HSE06-D3(BJ)//r2SCAN+rVV10 predicts that the etch step (*O)3Si(SH) + HF(g) → (*O)3SiF + H2S(g) (HF replacing SH) on single-silanol-terminated (101) surface of α-cristobalite SiO₂ with a hydroxyl density of 4.9 nm⁻² (simulation cell of 1.63 nm²) has a computed electronic band gap of the thin slab prior to the step, with surface states included of 6.45 eV, a pre-reaction highest occupied energy level of the slab with respect to vacuum of -7.90 eV, a lowest unoccupied level of the slab relative to the vacuum level before reaction of -1.45 eV, a computed energy gap E_g of the thin slab with its surface states at the transition state of 7.19 eV, a computed thin-slab band gap including surface states after the reaction step and removal of any gaseous product of 7.64 eV and a highest occupied eigenvalue of the reacted slab, referenced to the vacuum level, with no gas-phase products present of -9.11 eV.